{"compound": "monoclinic In₂Ga₃Al₃N₈", "space_group": "Pm, #6", "system": "Pm atomic arrangement with 43% mixed pairs", "method": "r2SCAN", "relative energy taking the Pm atomic ordering with 60% unlike-species pairs as zero [meV atom⁻¹]": 4.012}